First-principles data

Ni2Co3Fe5(11-20) slab [R-3m] | DFT (r2SCAN) | work function: 4.81 eV
V3CrO6 [P1], double counting: fixed, bands: r2scan, kelvin: 600 | r²SCAN+DMFT at 600 K with a fixed double counting | magnetic ions' share of the states at the poorer edge of the gap by DMFT, taken as 0 if there is no gap or a wide band sets it: 0.00 %